Calculations on the (100) surface of Pt1 Si2 Ti1 [Pmn21] (6.1 Å slab) with GGA-PBE yield a work function of 4.56 eV.
With LDA, we obtain for the (11-20) surface of rubidium hexafluoroantimonate [R-3] (3.9 Å slab) an ionization energy of 9.76 eV.
Calculations on the (110) surface of GeSiC2 [I-42d] (7.9 Å film, hydrogen-capped) with GGA-PBE yield an ionization energy of 4.84 eV.
With GGA-PBEsol, we obtain for Sc substituting for Al (site 1 of 2) in Al1 B1 N2 [P3m1] (-2% biaxial strain in the (0001) plane (indexed on the ordered cell), 1 in 8) a calculated widest gap near the Fermi level of 2.758 eV and a calculated gap between filled and empty levels of 2.758 eV.
Calculations on a neutral C vacancy in Pu2C3-type lanthanum sesquicarbide (40 atoms/cell) with GGA-PBE yield a density of states within about 0.4 eV of the Fermi level of 0.570 states/eV per atom.
Calculations on Ca1 Nb1 O6 Sr1 Ti1 [Pmmm] with GGA-PBE yield a density of states within about 0.4 eV of the Fermi level of 0.212 states/eV per atom.
Calculations on ordered Ga0.2Al0.8P [I-4] with GGA-PBEsol (remark: doubtful) yield a mean electron effective mass of 0.33 m_e.
With revPBE, we obtain for the (11-20) surface of Al1 C2 V1 [P63mc] (6.6 Å slab) an electron affinity of 3.71 eV.
Calculations on a 2D sheet of Ba1 F1 I1 with PBE+D3(BJ) yield an ionization energy of 6.81 eV.
With PBE+D3(BJ), we obtain for the (100) surface of LaTeF [P4/nmm] (4.3 Å film) an electron affinity of 3.42 eV.
Calculations on the (001) surface of Co1 Ni2 Si6 [Immm] (17.0 Å slab) with MACE-MPA-0 (machine-learned potential) yield a surface energy of 1.33 J/m2.
Calculations on a neutral Si interstitial in 4H-SiC [P63mc] (32-atom cell, C-rich) with LAK (remark: doubtful: it includes the strain energy of another functional's geometry) yield a formation energy of 11.55 eV.
Calculations on a 2D sheet of ordered SnPtS3.5Se0.5 [Cm] (1 monolayer) with r²SCAN+D3(BJ) yield a mean electron effective mass of 0.61 m_e.
Calculations on I substituting for Se (site 1 of 2) in ordered AlTe0.25Se0.5S0.25 [P3m1] (sublattice concentration 1/8) with PBE+D3(BJ) yield a substitution energy of 1.14 eV.
Calculations on AuAg12In3 [Pmmm] with rSCAN yield a density of states within about 0.4 eV of the Fermi level of 0.281 states/eV per atom.
With r²SCAN, we obtain for ordered Mg0.25Zn0.25Cd0.5O [Cmc21] a density of 5.624 g/cm³, a mean distance to the nearest neighbour of 2.025 Å, a lattice constant a of 6.779 Å, a lattice constant b of 12.02 Å, a lattice constant c of 5.486 Å and a mean distance from Zn to its 4 nearest neighbours of 1.985 Å.
With GGA-PBEsol, we obtain for the (10-10) surface of TiPdGe [P-62m] (18.9 Å film) a work function of 4.43 eV.
With vdW-DF-cx, we obtain for S10 Sn3 Ti2 [C2/m] a hole mass (harmonic mean over directions) of 0.575 m_e.
Calculations on Sr substituting for K in ordered K0.4Na0.6Br [I4/mmm] (sublattice concentration 1/10) with GGA-PBEsol yield a substitution energy of 0.55 eV.
With GGA-PBE, we obtain for the (110) surface of ordered Sn0.5Ge0.25Si0.25 [C2/m] (film thickness: 18.3 Å, termination: H) a surface energy relative to the bulk and H2 molecules of 0.415 J/m².
Calculations on the (100) surface of Hf1 Ti2 [C2/m] (21.2 Å slab) with LDA (remark: doubtful: it includes the strain energy of another functional's geometry) yield a surface energy of 2.51 J/m2.
With PET-OMAD-S+D3(BJ) (machine-learned potential), we obtain for S1 Sb2 Te2 [R3m] (remark: without LO-TO splitting) a highest zone-center phonon frequency of 212 cm-1.
Calculations on Pb substituting for Ga in strontium lanthanum gallate [I4mm] (sublattice concentration 1/5) with PBEsol+D3 (remark: doubtful: it includes the strain energy of another functional's geometry) yield a substitution energy of 5.47 eV.
Calculations on a neutral La vacancy in K1 La1 O6 Ti2 [P4/mmm] (40 atoms/cell) with optB88-vdW (remark: doubtful: the moment doesn't fit the electron count, so bands are partly filled on this k-mesh) yield a net spin moment of the cell of 1.37 μB and a largest spin moment on one atom of 0.094 μB.
Calculations on O substituting for F (site 2 of 3) in Cl1 F5 Li6 [P2/m] (sublattice concentration 1/10) with GGA-PBE yield a lattice constant a of 5.466 Å, a lattice constant b of 2.981 Å, a lattice constant c of 7.434 Å, a mean distance from the doped site to its 2 nearest neighbours of 1.980 Å and a change in volume per atom of -2.360 %.
Calculations on W2Mo2S5Te3 [Cm] with PET-OMat-S+D3(BJ) (machine-learned potential) yield a shear modulus (Hill average) of 26.27 GPa, a Young's modulus (Hill average) of 66.39 GPa and a Poisson's ratio (Hill average) of 0.264.
Calculations on the (001) surface of ordered Hf0.5Ti0.5O2 [P21/c] (10.4 Å slab) with LDA (remark: doubtful: it includes the strain energy of another functional's geometry) yield a surface energy of 1.43 J/m2.
With PBEsol+D3, we obtain for a neutral N vacancy (site 4 of 8) in ordered Si0.5Ge2.5N4 [Pm] (28 atoms/cell) (remark: doubtful: the moment doesn't fit the electron count, so bands are partly filled on this k-mesh) a net spin moment of the cell of 0.555 μB and a largest spin moment on one atom of 0.111 μB.
Calculations on Sn substituting for Al in AlBNP [P-6m2] (25% Sn) with r²SCAN+D3(BJ) yield a calculated gap between filled and empty levels of 0.000 eV.
With LDA, we obtain for As1 I1 Rh1 [P3m1] a density of states within about 0.2 eV of the Fermi level of 0.481 states/eV per atom and a mean Fermi velocity of 5.140 10⁵ m/s.
Calculations on Ge2 Sb1 Sc1 Te5 [P3m1] with LDA yield a calculated widest gap near the Fermi level of 0.425 eV and a calculated gap between filled and empty levels of 0.425 eV.
Calculations on a 2D sheet of Bi5 Sb1 Se6 Te3 with LDA (remark: doubtful) yield an ionization energy of 5.56 eV.